Computed values

Within r²SCAN, Li2MgCl4 (Pc) (remark: without LO-TO splitting) is found to have a highest zone-center phonon of 382 cm-1. Within r²SCAN, BaRe2O8 (I-4m2) (remark: without LO-TO splitting) is found to have a highest zone-center phonon of 1026 cm-1.